Sc2AsSe [R3m]
functional: r2SCAN meta-GGA
V/N: 20.8 Å³/atom